Calculated properties

Q: What does transition-state theory on PBEsol with r2SCAN+rVV10's prefactor give for a Co monomer at a close-packed step on Au(100) (remark: the same calculation in r2SCAN+rVV10 missed its lab check on barriers)?
A: The single-path rate of adatom descent at the step via the hopping mechanism at 25 °C is 5.9e-10 s⁻¹, the single-path rate of adatom descent at the step via the hopping mechanism at 100 °C is 1.5e-05 s⁻¹, the single-path rate of adatom descent at the step via the hopping mechanism at 250 °C is 1.5 s⁻¹ and the single-path rate of adatom descent at the step via the hopping mechanism at 400 °C is 910 s⁻¹.

Task: estimate the HSE06 on r2SCAN geometries result for the nearest metal to an H on metal at interstitial H (charge -1) in amorphous In-Ga-O with In:Ga = 3:1 (remark: such values missed their lab check, which had only other elements; a learned potential made the glass; some sites may ionize in a larger cell; some sites aren't minima in HSE06; some sites include a lasting rearrangement of the glass; most sites probably have a lower form).
Answer: ¹¹⁵In C_Q magnitude (mean of 26 In sites) 253 MHz, lowest absolute value of C_Q(¹¹⁵In) across 26 sites occupied by indium 92 MHz, ¹¹⁵In nuclear quadrupole coupling constant C_Q (absolute value, maximum over 26 indium sites) 560 MHz, standard deviation (1σ) of the magnitude of the ¹¹⁵In quadrupolar coupling constant C_Q over 26 In sites 98 MHz, size of the quadrupole coupling C_Q of ¹¹⁵In, mean over the 10 sites where it's bonded to 4 O and 1 H 314 MHz and size of the quadrupole coupling C_Q of ¹¹⁵In, mean over the 14 sites where it's bonded to 5 O and 1 H 212 MHz

Task: estimate the r2SCAN result for a Zn atom (bonded to 4 O; 2.86 Å from the defect) at interstitial H (charge +1; as a hydroxyl; nearest metals Ga at 2.3 Å, Ga at 2.6 Å, In at 2.8 Å, Zn at 2.9 Å and In at 3.0 Å) in melt-quenched amorphous InGaZnO4 (quench rate 3 K/ps) (remark: not checked against measurements; a learned potential made the glass; includes a lasting rearrangement of the glass; without the cell's charged background, about 0.2 eV higher per unit of positive charge; with the core hole its sign may differ).
Answer: ΔEB(Zn 1s, initial state) with respect to the pristine-film Zn average 0.10 eV and initial-state ΔBE(Zn 1s) vs. the same atom without the defect -0.13 eV

Task: estimate the B2GP-PLYP-D3(BJ)//ωB97X-D3(BJ) result for the gas-phase dissociation Ti(OMe)4(AsH3) → Ti(OMe)4 + AsH3 (remark: not checked against measurements).
Answer: bond dissociation energy at 0 K 0.16 eV

Q: What does RPBE//r2SCAN+rVV10 give for the reaction Sr* + 2 F* + PEt3(g) → Sr vacancy + SrF2(PEt3)(g) at a top Sr atom (originally bonded to 7 F) on SrF2(111) slab (1.29 nm² cell) (remark: not checked against measurements)?
A: The overall reaction energy, normalised to the number of atoms removed is 4.48 eV.

Task: estimate the HSE06 on r2SCAN geometries result for an O atom (bonded to 3 Ga; 3.15 Å from the defect) at interstitial H (charge +1; as a hydroxyl; nearest metals Ga at 2.4 Å, Ga at 2.5 Å, Ga at 2.7 Å, Ga at 3.0 Å and Ga at 3.5 Å) in amorphous Ga2O3 (remark: such values missed their lab check; a learned potential made the glass; includes a lasting rearrangement of the glass).
Answer: oxygen-17 quadrupolar coupling C_Q 6.20 MHz

Task: estimate the PBEsol result for the clean InP(110) surface with an adsorbed Cu_5 cluster (lowest form found, unreacted with the surface) (remark: the same calculation in r2SCAN+rVV10 missed its lab check; may include a change of the surface itself; an atom lies within the surface; includes a change of depth between the clusters; rests on an intact structure that is metastable against reacting with the surface).
Answer: fragmentation energy into adsorbed clusters of 3 and 2 atoms 0.45 eV

Q: What does r2SCAN give for an O atom (neighbours Ga at 2.00 Å (which has 5 O), Zn at 2.01 Å (4 O), In at 2.06 Å (4 O), Zn at 2.06 Å (4 O); 1.72 Å from the defect) at an O vacancy (charge +2; the missing O was bonded to 2 In and 2 Zn; nearest metals Zn at 2.2 Å, In at 2.2 Å, Zn at 2.6 Å, In at 2.6 Å and Ga at 3.3 Å) in amorphous In-Ga-Zn oxide (In:Ga:Zn = 5:1:6) (remark: such values missed their lab check; a learned potential made the glass; the sign means little, as η is near 1)?
A: The oxygen-17 quadrupolar coupling C_Q is 2.20 MHz and the EFG asymmetry parameter η is 0.92.

Q: What does LAK on r2SCAN geometries give for a Ga atom (bonded to 4 O; 2.03 Å from the defect) at an O vacancy (charge +2; the missing O was bonded to 3 Ga; nearest metals Ga at 2.0 Å, Ga at 2.2 Å, Ga at 2.2 Å, Ga at 3.1 Å and Ga at 3.6 Å) in amorphous Ga-Zn oxide (Ga:Zn = 5:1) (remark: such values missed their lab check; a learned potential made the glass)?
A: The ⁷¹Ga quadrupole coupling C_Q (eQV_zz/h) is 22.0 MHz.

Q: What does ωB97M-V//ωB97X-D3(BJ) give for the gas-phase dissociative electron attachment e⁻ + Hf(NMe2)3(NSi2H6) → Hf(NMe2)3⁻ + NSi2H6 (remark: not checked against measurements)?
A: The thermochemical reaction threshold ΔE(0 K) is 5.09 eV.

Task: estimate the HSE06 result for a Si vacancy near the SiO2/4H-SiC(11-20) interface (5.3 Å into the 4H-SiC from interface 1, at a site bonded to 4 C) (remark: one site in one model; this method missed its lab check).
Answer: (-2/-3) charge transition level above the a-SiO2 VBM 5.14 eV and (-2/-3) charge transition level below the CBM of amorphous SiO2 2.33 eV

Task: estimate the r2SCAN+rVV10 result for the reaction CH3* + H* → CH4(g) (recombinative desorption) at two neighbouring top atoms (In-CH3 and In-H) on otherwise H-covered InN(0001) (H on three top atoms in four, 1.30 nm² cell).
Answer: d(C–H) at the TS (bond formed) 1.55 Å, TS bond length of the In–C bond that is cleaved 2.35 Å, TS bond length of the In–H bond that is cleaved 2.03 Å and lower bound on the magnitude of the imaginary frequency at the transition state 1379 1/cm

Task: estimate the ωB97X-D3(BJ) result for an intermediate of the gas-phase ligand exchange TaH3Cp2 + AlCl3 → TaH3CpCl + AlCpCl2 (singlet, with both the old and the new bonds).
Answer: r(Ta–C) of the scissile bond 2.42 Å, Mayer bond order for the tantalum–carbon bond that undergoes cleavage in the reaction 1.07, r(Al–Cl) of the scissile bond 2.27 Å, Mayer bond order for the aluminum–chlorine bond that undergoes cleavage in the reaction 0.70, Ta–Cl distance (bond formed in the reaction) 2.54 Å and MBO(Ta–Cl) for the bond formed during the reaction 0.54

Q: What does HSE06 give for the (Sn_Hf–O_i) defect complex in monoclinic HfO2 (charge -1, spin 1/2, about C1 symmetry, nucleus: O with 3 Hf at 2.04 to 2.14 Å, 2.5 Å from the atom with the most spin) (remark: this charge is never the stable one)?
A: The isotropic ¹⁷O hyperfine constant A_iso is -8.79 MHz, the anisotropic ¹⁷O hyperfine coupling constant b (A∥ = a + 2b) is -6.23 MHz, the ¹⁷O quadrupole coupling constant is 1.06 MHz, the EFG asymmetry parameter η is 0.78, the ∫(ρ↑ − ρ↓) dV over the atom's Voronoi cell is 0.034 electrons and the s-projected spin magnetization within the atom's PAW sphere is 0.001 electrons.

Q: What does G0W0@ωB97X-D3(BJ)//ωB97X-D3(BJ) give for gaseous Si(NMe2)2(OMe) (name: bis(dimethylamido)(methoxo)silicon) (remark: not checked against measurements)?
A: The vertical ionization energy from occupied level 7 (counted from the HOMO, degenerate levels as one) is 11.7 eV, the vertical ionization energy from occupied level 8 (counted from the HOMO, degenerate levels as one) is 12.3 eV, the vertical ionization energy from occupied level 9 (counted from the HOMO, degenerate levels as one) is 13.1 eV, the vertical ionization energy from occupied level 10 (counted from the HOMO, degenerate levels as one) is 13.4 eV, the vertical ionization energy from occupied level 11 (counted from the HOMO, degenerate levels as one) is 13.8 eV and the vertical ionization energy from occupied level 12 (counted from the HOMO, degenerate levels as one) is 14.7 eV.

Task: estimate the B2GP-PLYP-D3(BJ)//ωB97X-D3(BJ) result for the gas-phase dissociative ionization e⁻ + Cr(C2Me2)(CO)4 → Cr(C2Me2)(CO)3⁺ + CO + 2 e⁻ (C2Me2: 2-butyne) (remark: not checked against measurements; a ground state's spin is unsure).
Answer: thermochemical reaction threshold ΔE(0 K) 9.69 eV